transition-state theory on r²SCAN+rVV10 (no better than guessing on published processes) predicts that the initial uptake of Hf(NO3)4 with no inhibitor on model Mo native-oxide surface (amorphous MoO$_{3}$, 4.1 OH sites/nm²) with respect to amorphous SiO$_{2}$ (4.1 OH sites/nm²) (partial pressure of the precursor: 10 Pa) (remark: this method missed its lab check on sticking probabilities; first steps on ideal surfaces, not a film's selectivity; one patch of a glass that a learned potential made; the limits are for a further step that takes 1 s or no time; the slab has a lower form; this approach missed its lab check on selectivity) has a lower limit of the base-10 logarithm of the rate of uptake on oxidised Mo relative to that on SiO$_{2}$ at 150 °C of 0.0 and an upper limit of log10 of the uptake rate on oxidised Mo over that on SiO$_{2}$ at 150 °C of 1.8.